First-principles data

Sr₂CaAg₂ (P4/mbm, no. 127), neutral Ag-on-Ca antisite, vs. pure elements, 30 atoms/cell / AM05 (remark: doubtful: it includes the strain energy of another functional's geometry) / formation energy 0.55 eV
Ru₃Co (P6̄m2, no. 187), neutral C at an interstitial site, 36-atom supercell, Co-rich conditions / DFT-HSE06 (remark: doubtful: it includes the strain energy of another functional's geometry) / formation energy -0.74 eV